Calculated properties

Crystal & Symmetry & Case & Method & Remark & Isotropic ⁶⁹Ga hyperfine coupling a [MHz] & Axial ⁶⁹Ga hyperfine coupling b (A∥ = a + 2b) [MHz] \\
\hline
wurtzite gallium(III) nitride & P6₃mc & Cu substituting for Ga (CuGa), charge -1, spin 1/2, about Cs symmetry, nucleus: Ga with 4 N at 1.92 to 1.97 Å, 3.14 Å from the atom with the most spin & DD-PBE0 on HSE06 geometries & the isotropic part lacks core polarization & -21.4 & 0.90 \\
β-gallia & - & N–N complex (NO–NO), charge -1, spin 1/2, on the O site with 3 Ga at a mean 1.87 Å and the O site with 3 Ga at a mean 1.87 Å, about C2h symmetry, nucleus: Ga with 1 N at 1.90 Å and 5 O at 1.97 to 2.15 Å, 1.9 Å from the atom with the most spin, mean of 2 alike & PBEsol on HSE06 geometries & this charge is never the stable one; the isotropic part lacks core polarization & -72.3 & 2.12 \\